Computed values

We ran r2SCAN+rVV10//rev-vdW-DF2 on CH3CH2OH(ads) → CH3CHOH(ads) + H(ads) on Rh(111) at a F precoverage of 9.9 nm⁻² (surface cell area 1.01 nm²) (remark: the same calculation in rev-vdW-DF2 missed its lab check on clean surfaces' barriers; includes a transfer of charge that depends on the cell, and is probably overstated; the slab's lower magnetic state isn't used) and found that its E_a,rev (from separately adsorbed products) is 1.04 eV.
When CH3CH2OH* dissociation to CH3CHOH* + H* on CH3/Ru(0001) with 5.9 CH3 species/nm² (surface cell area 1.02 nm²) is calculated with RPBE//rev-vdW-DF2, the E_a,rev (from separately adsorbed products) is 0.83 eV and the transition-state energy referenced to the vapour-phase reactant is 1.47 eV.
We ran optB88-vdW//rev-vdW-DF2 on the reaction SiH2Cl2* → SiH2Cl* + Cl* on Si-terminated NbSi2(10-12) precovered with 6.5 Br per nm² (1.53 nm² cell) (remark: the same calculation in rev-vdW-DF2 missed its lab check on clean surfaces' barriers; the surface itself rearranges; the layer rearranges into a higher form than its reference, and a lower one may exist; only an estimate, as no saddle converged) and found that its E_a,rev (from separately adsorbed products) is 0.88 eV and its transition-state energy referenced to the vapour-phase reactant is 0.98 eV.
We ran RPBE//rev-vdW-DF2 on the decomposition of CHNH* to CH* + NH* on Al(CH3)-covered Al/Ni-terminated NiAl(110) at 5.3 Al(CH3)/nm² (surface cell area 0.94 nm²) (remark: an adsorbed state may be short-lived) and found that its E_a,rev (from separately adsorbed products) is 1.32 eV.